Calculated properties

harmonic transition-state theory on RPBE//rev-vdW-DF2 predicts that the reaction CH3CH(CH3)N* → CH3C(CH3)N* + H* on Si-terminated NiSi2(111) has a log10(k_1/s⁻¹), forward step, T = 200 °C of 10.7, a log10(k_1/s⁻¹), forward step, T = 300 °C of 11.3, a log10(k_1/s⁻¹), forward step, T = 400 °C of 11.6 and a lg(k_rev/s⁻¹) at 300 °C, site-normalised, unit coverages of 3.3.
RPBE + transition-state theory with r2SCAN vibrations predicts that the Sc vacancy on Sc/Si-terminated CrB-type ScSi(010) (ideal cut, lowest-energy termination) (remark: the same calculation in r2SCAN missed its lab check on pure metals' adatoms) has a log10 of the in-plane defect diffusivity perpendicular to [001] in cm²/s at 300 °C of -27.6, a log10 surface mass diffusivity δD [cm³/s], stoichiometric crystal, across [001], 100 °C of -56.3, a log10 surface mass diffusivity δD [cm³/s], stoichiometric crystal, across [001], 300 °C of -39.8 and a log10 surface mass diffusivity δD [cm³/s], stoichiometric crystal, across [001], 400 °C of -35.2.
r2SCAN+rVV10 on rescaled PBEsol geometries predicts that the step along [001] on the (110) surface of AlNi in Pm-3m, cubic (single-height unreconstructed steps separated by 10.1 Å terraces on (320), edge termination ranked second in stability by PBEsol at the centre of the chemical potential window, lowest coordination number 8 on Ni, 0.5 Al atoms missing per period with respect to bulk and terraces) (remark: this method missed its lab check) has a step-edge formation energy per repeat (Δμ at the centre of the window between the elemental limits) of 980 meV, an E_step per unit length (μ midway between the pure-element limits) of 343.0 meV/Å, a step formation energy per period in the Ni-rich limit (μ_Ni of pure Ni) of 636 meV and a step formation energy per period in the Al-rich limit (μ_Al of pure Al) of 1324 meV.
ωB97X-D3(BJ) gives gaseous Ir(MeCp)(C2H4)2⁺ (doublet, cation of: bis(ethylene)(methylcyclopentadienyl)iridium) a Hirshfeld atomic charge of Ir of 0.29 e, a Hirshfeld charge on the MeCp ligand of 0.42 e, a least positive Hirshfeld charge on one ethylene ligand of 0.13 e, a most positive Hirshfeld charge on one ethylene ligand of 0.15 e, an Ir Hirshfeld spin population of 0.49 and a Hirshfeld spin population of the methylcyclopentadienyl group of 0.26.
LAK on r2SCAN geometries predicts that an In atom (bonded to 4 O at 2.03 to 2.08 Å) in amorphous InGaZnO4 of low density (4.75 g/cm³) (defect-free, quenched sample 6) (remark: such values missed their lab check, which had only other elements; a learned potential made the glass; the sign means little, as η is near 1) has a quadrupole coupling constant C_Q of ¹¹⁵In of -98 MHz.
HSE06 on r2SCAN geometries gives W-doped InGaZnO4 (R3m, 11.1% of Zn sites substituted, 1.4×10²¹ cm⁻³) (crystal with separate Ga and Zn layers, neutral dopants in a periodic supercell, undoped r2SCAN lattice parameters, C_s site symmetry, without SOC) (remark: not checked against measurements) a mean energy of the minority-spin W d level in the conduction band (above the valence band edge) of 6.16 eV, a bottom of the minority-spin W d level in the conduction band (above the valence band edge) of 5.58 eV, a top of the minority-spin W d level in the conduction band (above the valence band edge) of 6.63 eV, an electron filling of the minority-spin tungsten d level within the conduction band of 0.0 % and a share on W of the minority-spin W d level in the conduction band of 54 %.
HSE06 predicts that O vacancy in amorphous In–Ga–Zn–O with a cation ratio In:Ga:Zn of 5:1:3 (structure 5, 168 atoms per cell, E_F = E_C, μ = ½E(O2)) (remark: a learned potential made the glass; not checked against measurements) has an E_f + E_m (lowest formation energy, long-range migration barrier), q = +2 of 2.81 eV.
PBEsol (partly with r2SCAN force constants) + T-matrix and Boltzmann transport predicts that F_i in BN in F-43m, cubic (1×10²⁰ cm⁻³ of defects in the -1 charge state, neglecting phonon-carrier scattering) (remark: the same calculation in r2SCAN missed its lab check on dopants that give free carriers; the defect's scattering is probably a little low) has a LTC at 300 K with the defect modelled as massless and altering only the interatomic force constants of 366 W m⁻¹ K⁻¹.
r2SCAN+rVV10 predicts that tetragonal (P42/nmc) HfO2 with La on 12.5% of the cation sites, Ge on 6.25% of the cation sites and compensating vacancies on 3.12% of the O sites (stress-free, one quasi-random Hf26La4Ge2O62 cell) (remark: the tetragonal cell is distorted, and is tetragonal only on average) has a Z*(La), mean of 4.23 e, a Z*(Hf), mean of 5.18 e, a Z*(Ge), mean of 3.89 e and a Z*(O), mean of -2.57 e.
r2SCAN predicts that Au_Al in Al (remark: the same calculation in PBEsol missed its lab check) has a diagonal component of the isotropic elastic dipole tensor, P_11 = P_22 = P_33 (positive for lattice expansion) of 0.2 eV.
HSE06-D3(BJ)//r2SCAN+rVV10 with a CCSD(T) cluster correction gives the etch step (*O)2Si(OH)2 + H2O(g) + NH3(g) → (*O)Si(OH)3 + *OH + NH3(g) (H2O breaking the Si-O back bond, with NH3 as the proton's relay) on α-quartz SiO2(0001) slab at a geminal hydroxyl coverage of 9.7 OH/nm² (cell area 1.44 nm²) (remark: r2SCAN+rVV10 missed its lab check on barriers; a better way to the gas may need less) an effective barrier (largest energy rise from an earlier to a later state along the pathway, including desorption) of 1.68 eV.
r2SCAN predicts that an O atom (bonded to 2 In and 1 Zn; 3.73 Å from the defect) at interstitial H (charge -1; as a hydroxyl; nearest metals Ga at 2.3 Å, Ga at 2.8 Å, In at 2.9 Å, Zn at 2.9 Å and In at 3.3 Å) in amorphous oxide with a metal composition of In:Ga:Zn = 2:2:1 (remark: such values missed their lab check; a learned potential made the glass; metals trap two of the electrons, and in HSE06 such forms are almost never as stable as charge +1; includes a lasting rearrangement of the glass) has an electric quadrupole coupling constant C_Q of the O-17 nucleus of 5.25 MHz and a quadrupolar asymmetry of 0.45.